DFT results

1. amorphous GaZnO_x (Ga/Zn = 1/5), O atom (of a hydroxyl; neighbours Zn at 1.94 Å (which has 4 O), Zn at 2.05 Å (4 O), Zn at 2.07 Å (4 O); H at 1.003 Å; 1.0 Å from the defect) at interstitial H (charge +1; as a hydroxyl; nearest metals Zn at 2.4 Å, Zn at 2.4 Å, Zn at 2.6 Å, Zn at 2.8 Å and Zn at 2.8 Å): r²SCAN ΔSCF (remark: a learned potential made the glass; includes a lasting rearrangement of the glass; without the cell's charged background, about 0.2 eV higher per unit of positive charge) ΔBE(O 1s) relative to the O mean in the defect-free film 1.59 eV
2. orthorhombic Hf0.5Zr0.5O2 between W(001) electrodes, O atom (bonded to 2 Hf at 2.03 to 2.29 Å and 1 Zr at 2.07 Å; 4.4 Å into the orthorhombic Hf0.5Zr0.5O2 from the electrode's outer plane that the polarization points away from) in a stack: r²SCAN ΔSCF (remark: atoms' shifts narrowly missed their lab check; one small model of the interface; the shift's zero is unsure by a few tenths of an eV) O 1s core-level shift relative to the mean binding energy in orthorhombic Hf0.5Zr0.5O2 3 to 5.5 Å from the metal -0.30 eV
3. amorphous InGaO_x (In/Ga = 1/2), O atom (neighbours Ga at 1.95 Å (which has 5 O), In at 2.10 Å (6 O), In at 2.11 Å (6 O); 3.62 Å from the defect) at an O vacancy (charge 0; the missing O was bonded to 2 In and 1 Ga; nearest metals Ga at 1.6 Å, In at 1.9 Å, In at 2.4 Å, Ga at 3.0 Å and Ga at 3.4 Å): r²SCAN ΔSCF (remark: not checked against measurements; a learned potential made the glass) ΔBE(O 1s) relative to the O mean in the defect-free film -1.09 eV
4. amorphous indium gallium zinc oxide with an atomic ratio of In:Ga:Zn = 2:3:1, O atom (of a hydroxyl; neighbours Ga at 2.00 Å (which has 4 O), In at 2.28 Å (5 O), Zn at 2.37 Å (5 O); H at 0.974 Å; 0.97 Å from the defect) at interstitial H (charge +1; as a hydroxyl; nearest metals Ga at 2.4 Å, Zn at 2.8 Å, In at 2.8 Å, In at 3.4 Å and In at 3.5 Å): HSE06 ΔSCF on r²SCAN geometries (remark: a learned potential made the glass; without the cell's charged background, about 0.2 eV higher per unit of positive charge) ΔBE(O 1s) relative to the O mean in the defect-free film 2.13 eV
5. a-Al2O3 on a-InGaZnO4, O atom (bonded to 1 H at 0.97 Å, 1 Al at 1.94 Å and 1 Ga at 1.95 Å; bonded to the added H; 0.8 Å into the amorphous InGaZnO4 from the interface) at a Ga vacancy with added 2 H (charge +1; 2.0 Å into the amorphous InGaZnO4 from the interface) in a stack: PBEsol ΔSCF on HSE06 geometries (remark: atoms' shifts narrowly missed their lab check; one small model of the interface; includes a wider rearrangement of the stack; a lower structure may be missing) ΔEB(O 1s) relative to the same atom in the defect-free system 1.52 eV, O 1s binding-energy shift excluding final-state screening, vs. the same atom with no defect 0.81 eV, contribution of final-state screening to the oxygen 1s XPS shift compared with the same atom without the defect 0.71 eV
6. amorphous indium gallium zinc oxide with an atomic ratio of In:Ga:Zn = 3:1:1, O atom (neighbours In at 2.13 Å (which has 5 O), Ga at 2.16 Å (5 O), In at 2.22 Å (5 O), In at 2.27 Å (5 O)), defect-free, quenched sample 2: LAK ΔSCF on r²SCAN geometries (remark: not checked against measurements; a learned potential made the glass) ΔBE(O 1s) relative to the O mean in the defect-free film 0.05 eV
7. β-Ga2O3, Zn_Ga, charge -1, on the Ga site with 6 O at 1.94 to 2.07 Å, atom: O with 2 Ga at 1.81 to 1.90 Å and 1 Zn at 2.03 Å, 2.0 Å from the defect: PBEsol ΔSCF on r²SCAN geometries (remark: such values missed their lab check) ΔEB(O 1s) relative to the same site in the perfect lattice -0.80 eV, O 1s core-level shift with respect to the site-averaged pristine bulk value -1.02 eV
8. amorphous InZnO_x (In/Zn = 1/2), O atom (neighbours Zn at 2.09 Å (which has 4 O), In at 2.10 Å (5 O), In at 2.12 Å (6 O), Zn at 2.16 Å (4 O); 2.45 Å from the defect) at an O vacancy holding one H (charge -1; as H on metal; the missing O was bonded to 1 In and 2 Zn; nearest metals Zn at 1.8 Å, Zn at 2.0 Å, In at 2.2 Å, In at 3.2 Å and Zn at 3.3 Å): r²SCAN ΔSCF (remark: not checked against measurements; a learned potential made the glass; it may ionize in a larger cell; metals trap two of the electrons, and in HSE06 such forms are almost never as stable as charge +1; without the cell's charged background, about 0.2 eV higher per unit of positive charge) ΔBE(O 1s) relative to the O mean in the defect-free film 0.29 eV
9. amorphous In-Zn oxide (In:Zn = 1:5), O atom (of a hydroxyl; neighbours Zn at 2.04 Å (which has 5 O), In at 2.14 Å (5 O), Zn at 2.14 Å (4 O); H at 1.017 Å; 1.02 Å from the defect) at interstitial H (charge -1; as a hydroxyl; nearest metals Zn at 2.3 Å, Zn at 2.3 Å, In at 2.5 Å, Zn at 2.6 Å and Zn at 2.6 Å): HSE06 ΔSCF on r²SCAN geometries (remark: a learned potential made the glass; it may ionize in a larger cell; metals trap two of the electrons, and in HSE06 such forms are almost never as stable as charge +1; includes a lasting rearrangement of the glass; without the cell's charged background, about 0.2 eV higher per unit of positive charge) ΔBE(O 1s) relative to the O mean in the defect-free film 1.21 eV
10. SiO2 on (110) silicon, O atom (bonded to 2 Si at 1.64 to 1.65 Å with an angle of 128°; 3.3 Å from the defect's centre; 0.9 Å into the amorphous SiO2 from the interface) at a Si dangling bond (backed by three Si, a centre of the Pb family) (charge +1; 1.1 Å into the Si from the interface) in a stack: HSE06 ΔSCF (remark: atoms' shifts narrowly missed their lab check; one small model of the interface) O 1s BE shift (reference: mean peak position inside the amorphous SiO2, defect absent) -0.54 eV
11. a-HfO2 on a-InGaZnO4, O atom (bonded to 1 Ga at 1.83 Å and 2 In at 2.02 to 2.21 Å; 2.8 Å from the defect's centre; 5.1 Å into the amorphous InGaZnO4 from the interface) at an O vacancy (charge +2; 5.2 Å into the amorphous InGaZnO4 from the interface) in a stack: r²SCAN ΔSCF on HSE06 geometries (remark: atoms' shifts narrowly missed their lab check; one small model of the interface; includes a wider rearrangement of the stack; atoms move off their sites) O 1s BE shift (reference: mean peak position inside the amorphous InGaZnO4, defect absent) 0.15 eV
12. bixbyite In2O3 [Ia-3], H_i-Zn_In complex, charge 0, on the In site with 6 O at 2.13 to 2.23 Å, atom: O with 1 H at 1.01 Å, 3 In at 2.22 to 2.50 Å, 1 Zn at 2.38 Å and 1 O at 2.61 Å, 1.0 Å from the defect: r²SCAN ΔSCF (remark: such values missed their lab check) O 1s core-level binding energy shift from the defect-free crystal 1.27 eV, initial-state contribution to the O 1s core-level shift relative to the perfect crystal 0.70 eV, final-state relaxation contribution to the O 1s BE shift from the perfect-lattice value 0.57 eV